tetragonal In4GeSb2Se (I-42m, #121)
functional: r2SCAN
volume: 32.5 Å³/atom

triclinic GaAlSTeSe (P1, #1), -1.5% (100) biaxial strain
functional: SevenNet-0+D3(BJ) (machine-learned potential)
energy relative to the unstrained cell: 2.913 meV/atom
mean in-plane stress, positive in tension: -1.275 GPa

MgO (P3m1)
functional: HSE06
onset of strong absorption (10 per μm): 5.686 eV
reflectance at 589 nm: 5.672 %
refractive index at 589 nm: 1.625
extinction coefficient at 589 nm: 0.000
refractive index at 193 nm: 1.857
extinction coefficient at 193 nm: 0.250
experiment: MgO (Fm-3m): refractive index 1.71 (at about 1-5 um)

monoclinic Zr8Co2N (C2/m, #12)
functional: r2SCAN
energy of formation: -0.50 eV/atom

Pb7SnSe8 (Fm-3m), +1% biaxial strain in the (001) plane
functional: GFN1-xTB (tight binding)
volume: 25.9 Å³/atom

hexagonal MoMnNi6 (P-6m2, #187)
functional: HSE06
remark: doubtful: the cell isn't fully relaxed
net moment: 0.94 μB/atom

monoclinic Sr2Bi2O7 (C2/m, #12), same cell size and shape as Sr2V2O7
functional: HSE06
mean electron mass: 0.45 m_e

tetragonal carbon dioxide (P4_2/mnm, #136)
functional: HSE06+D3
density: 1.606 g/cm³
mean distance to the nearest neighbour: 1.162 Å
lattice constant c: 4.815 Å
shortest distance from C to another atom: 1.162 Å
experiment: CO2 (solid, Pa-3): density 1.56 g/cm³ (solid)

rhombohedral MgAl2PbO6 (R3, #146)
functional: optPBE-vdW
lowest optical phonon at the zone centre (negative if imaginary): 158.7 cm⁻¹

rhombohedral Pd4In3 (R-3, #148), +1.5% uniaxial deformation along [1-100]
functional: HSE12s
calculated band gap: 0.00 eV

trigonal Nb2Ti3S2Se8 (P3m1, #156), same cell size and shape as Nb2Sn3S2Se8
functional: r2SCAN+rVV10
mean distance to the nearest neighbour: 2.579 Å
mean distance from the Ti site to its 6 nearest neighbours: 2.570 Å

tetragonal LiZrCoPb (P4_222, #93)
functional: r2SCAN+rVV10
net moment: 0.22 μB/atom

monoclinic CrRu2 (C2/m, #12), +2.4% (001) biaxial strain, out-of-plane dimension fixed
functional: PET-OMat-S (machine-learned potential)
energy relative to the unstrained cell: 27.89 meV/atom
mean in-plane stress, positive in tension: 13.75 GPa

MnNbGaC (P-6m2)
functional: PBEsol
volume: 12.4 Å³/atom

orthorhombic BeCd3TeS3 (Amm2, #38), same cell size and shape as BeHg3TeS3
functional: HSE06
mean distance to the nearest neighbour: 2.375 Å
mean distance from the Cd site to its 4 nearest neighbours: 2.603 Å

BaCa3S4 (Cmmm), Imma order
functional: HSE06
energy relative to the Cmmm order: 0.910 meV/atom

tetragonal Au2LiSb (P4/mmm, #123)
functional: PET-MAD-S 1.6 (machine-learned potential)
lowest optical phonon at the zone centre (negative if imaginary): 52.01 cm⁻¹

RhCo2Ir2Al5 (P4/mmm)
functional: HSE06
density of states within about 0.2 eV of the Fermi level: 0.167 states/eV per atom
spin polarisation near the Fermi level: 3.73 %
largest spin moment on one atom: 1.278 μB

cubic MgLuNi4 (F-43m, #216)
functional: PBEsol
density: 8.976 g/cm³
mean distance to the nearest neighbour: 2.550 Å
lattice constant a: 6.848 Å
mean distance from the Lu site to its 16 nearest neighbours: 2.872 Å

Eu2Au4GaGe3 (P-4m2)
functional: PBEsol
density of states within about 0.2 eV of the Fermi level: 1.241 states/eV per atom
spin polarisation near the Fermi level: 67.29 %
largest spin moment on one atom: 6.498 μB

tetragonal Ti3RuZn2 (P4/mmm, #123), +2% uniaxial deformation along [001]
functional: OFR2
density of states within about 0.2 eV of the Fermi level: 0.466 states/eV per atom

gamma''-NbNi3
functional: PBEsol
density of states within about 0.2 eV of the Fermi level: 0.413 states/eV per atom
mean Fermi velocity: 4.066 10⁵ m/s

orthorhombic K2PdF3Cl (Amm2, #38)
functional: PBEsol
remark: without LO-TO splitting
top optical phonon: 511 cm-1

orthorhombic Ti3NbC3 (Cmcm, #63)
functional: BLYP
remark: doubtful: it includes the strain energy of another functional's geometry
energy of formation: -0.85 eV/atom